{"formula": "O-transfer step from adsorbed CH2C(O)CHC(C)O to the Ru(10-11) surface, CH2C(O)CHC(C)O* → CH2C(O)CHCC* + O*", "xc": "harmonic transition-state theory on RPBE//rev-vdW-DF2", "log10 of the forward rate coefficient in s⁻¹ at 200 °C": 3.4, "log10 of the forward rate coefficient in s⁻¹ at 300 °C": 5.2, "log10 of the forward rate coefficient in s⁻¹ at 400 °C": 6.5, "log10 of the backward rate constant in site⁻¹ s⁻¹ at 300 °C and unit coverages": -3.1}